First-principles data

BLYP run on Mg2CdZnO4 (Pmm2), neutral Zn vacancy, 32-atom cell, from the pure elements (remark: doubtful: it includes the strain energy of another functional's geometry) finished: formation energy E_f = 3.40 eV
GGA-PBE run on Ga3AlAs4 (Pm), neutral As vacancy (site 2 of 4), 32-atom cell, from the pure elements finished: formation energy E_f = 3.24 eV
MACE-MPA-0 (machine-learned potential) run on InAlNSb (R3m, rhombohedral), neutral interstitial Al (Al_i), vs. pure elements, 28 atoms/cell finished: formation energy E_f = 0.40 eV
PET-OMAD-S+D3(BJ) (machine-learned potential) run on GeSi4C5 (R3m, rhombohedral), neutral Si antisite on the C site (Si_C) (site 3 of 5), vs. pure elements, 40 atoms/cell finished: formation energy E_f = 3.76 eV
r²SCAN run on ThPt2 (Fd-3m, cubic), neutral Th antisite on the Pt site (Th_Pt), 24-atom cell, Pt-rich growth conditions finished: formation energy E_f = 5.83 eV
GGA-PBEsol run on B3 BeSe, neutral interstitial Se (Se_i), 32-atom cell, Be-rich growth conditions (remark: doubtful) finished: formation energy E_f = 5.55 eV
MACE-MPA-0 (machine-learned potential) run on KSnAs (P63mc, hexagonal), neutral K vacancy (V_K), vs. pure elements, 24 atoms/cell finished: formation energy E_f = 1.24 eV
GGA-PBE run on TaW2N3 (P-6m2), neutral Ta-on-W antisite, 24-atom cell, from the pure elements finished: formation energy E_f = -2.29 eV
GGA-PBEsol run on AlIn3S6 (R3), neutral H interstitial, 30-atom cell, from the pure elements finished: formation energy E_f = 1.02 eV
r²SCAN run on Co3NiSi8 (Cmmm, orthorhombic), neutral Ni antisite on the Si site (Ni_Si) (next to 2 Co and 2 Ni), vs. pure elements, 24 atoms/cell finished: formation energy E_f = 1.26 eV
PBE+D3(BJ) run on wurtzite GaAs, neutral Li interstitial (Li_i), 36-atom cell, Ga-rich growth conditions (remark: doubtful: it includes the strain energy of another functional's geometry) finished: formation energy E_f = 0.29 eV
GGA-PBE run on L12 MnPt3, neutral Pt vacancy (V_Pt), 32-atom cell, Mn-rich growth conditions finished: formation energy E_f = 1.32 eV
GGA-PBE run on Hf2Zr2MoC5 (R-3m, rhombohedral), neutral C vacancy (V_C) (next to 3 Hf and 3 Mo), vs. pure elements, 30 atoms/cell (remark: doubtful: it includes the strain energy of another functional's geometry) finished: formation energy E_f = -0.41 eV
PET-OMat-S (machine-learned potential) run on InGaPAs (P3m1, trigonal), neutral In antisite on the Ga site (In_Ga) (next to 1 As and 3 P), vs. pure elements, 32 atoms/cell finished: formation energy E_f = 0.12 eV
r²SCAN run on NiAl2 (P-3m1, trigonal), neutral H interstitial (H_i), 27-atom cell, Ni-rich growth conditions finished: formation energy E_f = 0.32 eV
LDA run on MoCrTe4 (P-6m2, hexagonal), neutral Te vacancy (V_Te) (next to 3 Cr), vs. pure elements, 24 atoms/cell (remark: doubtful: it includes the strain energy of another functional's geometry) finished: formation energy E_f = 1.36 eV